Simulation summary

Compound	Symmetry	Case	Method	Remark	Result
CaBi2O4	C2/c, No. 15	N substituting for O, on the 8f position with (x, y, z) = (0.22, 0.18, 0.16)	r2SCAN with HSE06 band edges	-	FWHM at 300 K of the luminescence from electron capture by a centre of charge 0 0.54 eV
zincblende GeSi	-	N substituting for Ge	r2SCAN with HSE06 band edges	-	luminescence band width at 300 K for capture of a hole by the defect with charge -1 0.24 eV
tetragonal ErPO4	-	O vacancy defect	r2SCAN with HSE06 band edges	further charges may be stable	FWHM at 300 K of the luminescence from electron capture by a centre of charge +2 1.00 eV
Ag3Cu3P2S8	P1, No. 1	Ho substituting for Ag, 1a site at (0.48, 0.3, 0.49)	r2SCAN with HSE06 band edges	-	FWHM at 300 K of the luminescence from electron capture by a centre of charge +2 0.32 eV